First-principles data

crystal & symmetry & case & method & remark & result & expt. \\
\hline
Al$_{4}$CuPt & I422 & - & PBE & - & lattice parameter a 6.135 angstrom; lattice constant c 4.994 angstrom & - \\
CrB & Cmcm & (001) surface, 10.1 Å film & PBEsol & - & specific surface energy 4.32 J m-2 & - \\
cubic aluminum phosphide(110) surface & - & 3.9 Å film & PBE & - & calculated lowest direct band-gap energy E$_{dir}$ 2.431 eV & bulk AlP (F-43m): smallest direct gap = 3.62 eV \\
TiSi & Cmmm & (010) surface, 12.4 Å film & PBE+rVV10L & - & near-Fermi-level density of states (DOS, window half-width ≈ 0.2 eV) 0.678 states/eV per atom & - \\
MgZnO2 & P3m1 & Mn substituting for Zn (site 1 of 3), 1 in 9 & RPBE & - & total spin moment per cell 5 μ_B; maximum local spin moment 4.519 μ_B & - \\
thallium bismuth sulfide & R-3m & - & PET-OMAD-S (machine-learned potential) & - & formation energy -0.44 eV per atom & - \\
SnZn$_{4}$SiO$_{8}$ & F-43m & - & r²SCAN+D3(BJ)-ATM & - & electron effective mass m* 0.27 m₀ & - \\
HfTiSe4 & P-3m1 & neutral Ti vacancy, 24-atom cell & PBE & - & near-Fermi-level density of states (DOS, window half-width ≈ 0.4 eV) 0.396 states/eV per atom & - \\
MnP-type zirconium monotelluride(001) surface & - & 7.0 Å film & PBE & - & specific surface energy 0.73 J m-2 & - \\
Sn$_{2}$CGe(10-10) surface & P6$_{3}$mc & 13.5 Å film & PBEsol & - & specific surface energy 0.51 J m-2 & - \\
MAX-phase InZr$_{2}$N & - & Ge$_\text{In}$ center, 1 in 8 & PBEsol & - & near-Fermi-level density of states (DOS, window half-width ≈ 0.4 eV) 0.400 states/eV per atom & - \\
ordered Hf$_{0.5}$Zr$_{0.5}$H$_{2}$ & C2/m & neutral N$_\text{i}$ center, 24-atom cell & r2SCAN & - & near-Fermi-level density of states (DOS, window half-width ≈ 0.4 eV) 0.260 states/eV per atom & - \\
SnSi$_{5}$Ge$_{6}$ & Pmm2 & neutral V$_\text{Si}$ center (site 1 of 3), 24-atom cell, from the pure elements & PBEsol & doubtful & defect formation energy 2.08 eV & - \\
ordered W$_{0.5}$Mo$_{0.5}$S$_{2}$ & - & neutral Mo$_\text{W}$ center in a sheet, 36-atom cell & PBE0 & - & E$_{vac}$ − E$_{CBM}$ 3.78 eV & - \\
SnTiO$_{4}$(010) surface & Cmmm & 6.7 Å film & LDA & - & E$_{vac}$ − E$_{CBM}$ 5.38 eV & - \\
CoAgCu3 & Imm2 & - & PBEsol & - & lattice parameter a 2.586 angstrom; b 3.608 angstrom; lattice constant c 13.17 angstrom; mass density 9.661 g cm⁻³; average distance from each atom to its closest neighbor 2.493 angstrom; shortest interatomic distance 2.449 angstrom & - \\